Calculated properties

diffusion of the Cu self-interstitial along the metastable form of the Σ5 (310)[001] symmetric tilt grain boundary in θ-CuAl2 by RPBE (remark: not checked against measurements; metastable, as the host can rebuild around the defect) → [001] migration barrier 0.12 eV
amorphous In-Ga-Zn-O (In:Ga:Zn = 4:1:1), O atom (bonded to 1 In, 2 Ga and 1 Zn at 1.90 to 2.33 Å), defect-free, melt-quenched sample 2 by r2SCAN meta-GGA (remark: such values missed their lab check; a learned potential made the glass) → ¹⁷O quadrupolar coupling constant C_Q 3.62 MHz, asymmetry parameter of the nuclear quadrupole interaction 0.56
amorphous InGaZnO4 (cooled at 270 K/ps), Ga atom (neighbours O at 1.84, 1.90, 1.91, 1.97 and 2.15 Å; nearest metal Zn at 2.93 Å), defect-free, quenched sample 3 by r2SCAN meta-GGA (remark: not checked against measurements; a learned potential made the glass) → initial-state Ga 1s core-level shift (CLS) from the mean Ga binding energy in the defect-free film -0.15 eV
F⁻ formation from gaseous AlOF₂ by electron-induced ion-pair dissociation, leaving AlOF⁺ by CCSD(T)//ωB97X-D3(BJ) (remark: not checked against measurements) → thermochemical threshold at 0 K 11.94 eV
Si3H8 adsorbed on Si-terminated C54-TiSi2(111) precovered with 8.8 Si per nm², 1.36 nm² cell by RPBE//rev-vdW-DF2 (remark: the same calculation in rev-vdW-DF2 missed its lab check on clean surfaces) → adsorption energy E_ads (negative = bound) 0.34 eV
bare TiN(100), reaction RuCp2 → C10H9Ru* + H* (by C-H scission, with the H going to the surface's N; RuCp2 = bis(cyclopentadienyl)ruthenium) at a full inhibitor layer of acetic acid (bound by AcOH → C2H3O2* + ½ H2; 5.6 per nm²), less one molecule per cell,, 1.78 nm² cell, gas at 10 Pa by transition-state theory on optB88-vdW//r²SCAN+rVV10 (remark: not checked against measurements; the product can fall back, so it assumes a further step that takes 1 s; with estimated vibrations) → log₁₀ of the net reaction rate per surface site (s⁻¹) at 150 °C, side reactions ignored -18.5, log₁₀ of the net reaction rate per surface site (s⁻¹) at 250 °C, side reactions ignored -16.3, log₁₀ of the net reaction rate per surface site (s⁻¹) at 350 °C, side reactions ignored -15.6
Ni₂MgLa₂ (space group No. 127), r2SCAN lattice parameters and atomic positions by LAK → average carrier speed at the Fermi level 3.87 ×10⁵ m/s
ordered Hf₀.₅Zr₀.₅O₂ (space group No. 7), F_O-Hᵢ complex, polar orthorhombic phase, Hf and Zr in alternate (001) planes, charge +1, spin 1/2, on the O site with 1 Hf and 2 Zr at a mean 2.11 Å, about C1 symmetry, nucleus: Zr with 6 O at 2.10 to 2.40 Å and 1 F at 2.20 Å, with the most spin by r²SCAN on HSE06 geometries (remark: hardly checked against measurements for such a metal; this charge is never the stable one; much of the isotropic part may be the PAW potential's error; the isotropic part is numerically unsure by about 3 MHz; the orbital term is left out, and may be large; the isotropic part lacks core polarization; in a test radical the isotropic part was over 25% off the all-electron value) → isotropic ⁹¹Zr HFCC 68.2 MHz
gas-phase dissociation GeH3(NHtBu)⁺ → GeH2(NHtBu)⁺ + H by ωB97M-V//ωB97X-D3(BJ) (remark: not checked against measurements) → 0 K dissociation energy 1.76 eV
monoclinic (P21/c) Hf0.5Zr0.5O2 with Pb on 3.12% of the cation sites and compensating vacancies on 1.56% of the O sites, stress-free, one quasi-random Zr16Hf15PbO63 cell by HSE06 on r²SCAN+rVV10 geometries (remark: not checked against measurements) → theoretical bandgap energy (counting any defect levels) 4.1 eV
AlN(10-10), with one NH2 on each top Al and one H on each top N, reaction N-H* + SiH3(NiPr2) → N-SiH3* + HNiPr2 (first ligand exchange), 0.93 nm² cell by RPBE//r²SCAN+rVV10 (remark: not checked against measurements) → adsorption energy of the reactant before it reacts (negative values mean binding) 0.39 eV, net reaction energy including product desorption, from separated reactants to separated products -0.02 eV, ΔE_rxn from the separated reactants to the separated products, at the most favourable site found -0.18 eV, E_rxn with the gaseous product still adsorbed, relative to the separated reactants 0.36 eV, energy of desorption of the gaseous product -0.38 eV
neutral Mn atom interacting with a neutral Pd atom in vacuum, lowest-energy state found, classical scattering from the repulsive branch, as a function of c.m. collision energy by scalar-relativistic ωB97M-V (remark: not checked against measurements) → cross section for momentum transfer at an energy of 100 eV 3.87 Å², cross section for momentum transfer at an energy of 300 eV 2.44 Å², cross section for momentum transfer at an energy of 1000 eV 1.38 Å², cross section for momentum transfer at an energy of 3000 eV 0.735 Å²
NbN/o-Hf₀.₅Zr₀.₅O₂/NbN stack in short circuit ((001)-oriented Pca2_1 film, Nb-terminated (111) electrodes), single-domain ordered-alloy slab with 8 cation planes, rock-salt-structured NbN strained to match it, abrupt contacts, P = 0 for cubic fluorite by LDA on r²SCAN+rVV10 geometries (remark: the same calculation in HSE06 missed its lab check; an electrode reconstructed; a band edge may be pinned at the Fermi level) → electron injection barrier at the electrode from which the polarization points away 0.76 eV, electron injection barrier at the electrode to which the polarization points 0.29 eV, φBp at the interface where P points from the electrode into the film 3.21 eV, hole barrier height for polarization directed toward the interface 3.69 eV
porous organosilicate glass (SiCOH) with two methyl groups to three Si (modelled as Si27C18O45H54), one HF molecule, at one cell's bottleneck, centred 2.25 Å from the nearest atom of the undisturbed glass, closest contact F to H 2.40 Å by r²SCAN+rVV10 (remark: not checked against measurements; the glass is a bond-switching model; the top is approximate, as no saddle converged) → permeation activation energy EP (maximum along the most favorable pathway through the glass, measured from the free gas) -0.28 eV, Ea for diffusion (highest transition state on the easiest route through the glass vs. the most stable site) 0.23 eV, zero-point energy correction to the permeation barrier 0.03 eV
monoclinic zirconium(IV) oxide (space group No. 14), Ta_Zr, in the q = +1 charge state by r2SCAN meta-GGA (remark: such values missed their lab check) → initial-state O 1s core-level binding energy shift relative to the pristine crystal for an atom 1.9 Å from the defect center 0.69 eV, initial-state O 1s core-level binding energy shift relative to the pristine crystal for an atom 2.0 Å from the defect center 0.50 eV, initial-state contribution to the O 1s XPS binding-energy shift from the pristine crystal, averaged over 3 atoms 2.1 Å from the defect centre 0.45 eV, initial-state ΔEB(O 1s), defective minus perfect crystal, for a single atom 2.2 Å from the defect centre (lower signed value of 2 site types there) 0.26 eV, O 1s BE shift vs. defect-free bulk in the initial-state approximation (single atom 2.2 Å from the defect centre, higher-valued of 2 environments at this distance) 0.36 eV, initial-state O 1s core-level binding energy shift relative to the pristine crystal for an atom 3.6 Å from the defect center 0.17 eV
amorphous In-Ga-Zn-O (In:Ga:Zn = 2:1:2), O atom (bonded to 2 In and 2 Zn; 2.79 Å from the defect) at an O vacancy (charge +2; the missing O was bonded to 1 Ga and 3 Zn; nearest metals Ga at 2.1 Å, Zn at 2.2 Å, Zn at 2.3 Å, Zn at 2.7 Å and Zn at 3.2 Å) by r2SCAN meta-GGA (remark: not checked against measurements; a learned potential made the glass; includes a lasting rearrangement of the glass; without the cell's charged background, about 0.2 eV higher per unit of positive charge; with the core hole its sign may differ) → initial-state O 1s core-level shift (CLS) from the mean O binding energy in the defect-free film 0.56 eV, initial-state contribution to the O 1s binding energy shift, referenced to the same atom with no defect present 0.30 eV
TaCl + O⁺ dissociation channel of isolated TaOCl⁺ by ωB97M-V//ωB97X-D3(BJ) (remark: not checked against measurements; a ground state's spin is unsure) → 0 K dissociation energy 13.52 eV
one Nb atom on free-standing pristine monolayer 1T-SnS2 by r²SCAN+rVV10 (remark: not checked against measurements; may not be converged; assumes that the spin changes freely) → ΔE‡ for passage through the sheet from the most stable site 3.92 eV
the aqueous cleavage of the Si-O bond of Si(CH3)(OH)2-OH (a cluster model of a low-k organosilicate) by F⁻, 3 further explicit waters, etchant at 1 mol/L, associative path by B3LYP-D4/C-PCM (remark: this method missed its lab check) → G(top) − G(bottom) at 25 °C for the two points that set the ωB97M-V barrier 89.4 kJ mol⁻¹
gas-phase reaction Si(NHMe)(OMe)3 → SiH(OMe)3 + HN=CH2 by transition-state theory on PBE0-D3(BJ) (remark: not checked against measurements) → log10 k_uni (s⁻¹) in the high-pressure limit at 200 °C -24.0, log10 k_uni (s⁻¹) in the high-pressure limit at 300 °C -17.6, log10 k_uni (s⁻¹) in the high-pressure limit at 400 °C -13.1
CCHCHCHCHC on O-precovered Ir(111) (5.8 O/nm²), A = 1.03 nm² by rev-vdW-DF2 → adsorbate net charge from Bader charge analysis -0.42 e, adsorption-induced work function change -0.99 eV, highest harmonic wavenumber of the adsorbate 3075 cm⁻¹
CoSi2 (space group Fm-3m), free-standing 0.85 nm diameter [100] nanowire, 24 atoms per repeat, as Co8Si16, 300 K, current along the wire, by projection on atomic spheres by r2SCAN meta-GGA (remark: magnetic here, unlike the bulk, perhaps spuriously; functionals differ widely on its moments; very sensitive to the Fermi level; a lower magnetic state may have been missed) → G_undercoordinated/G_total (ballistic) 84.0 %
gas-phase reaction GaH2(NEtMe) → GaH + HNEtMe by CCSD(T)//PBE0-D3(BJ) (remark: not checked against measurements) → single-step barrier height in enthalpy at 298 K 241.1 kJ mol⁻¹
Y substituting for Hf at a (011)-oriented head-to-tail 90° domain wall in ferroelectric orthorhombic HfO₂ (Pca21), domains related by the b/c axis swap (a,c,b), defect charge -1, position (0, 0, 0) in the non-polar parent unit cell, 74 Å² of wall per defect, wall motion without O leaving its cation tetrahedron by r²SCAN+rVV10 (remark: not checked against measurements; the periodic cell distorts the wall's potential step; uncorrected for its images' field, which can attract the wall) → Ea for the wall step through the defect, easier direction 0.017 eV, energy barrier for the domain wall to step through the defect in the harder direction 0.204 eV, overall energy barrier for the domain wall to pass the defect, easier direction 0.257 eV, Ea for domain-wall motion past the defect (overall, hard direction) 0.297 eV